Computed values

r2SCAN meta-GGA run on As substituting for Si at the Σ3 (112)[1-10] symmetric tilt grain boundary in diamond-cubic Si, charge number 0, interfacial solute concentration of one atom per 1.45 nm^2 (remark: not checked against measurements; a carrier is delocalized, so it depends on the cell's size) finished: segregation energy at the preferred site with respect to the substitutional position in bulk Si (negative = exothermic) = -0.14 eV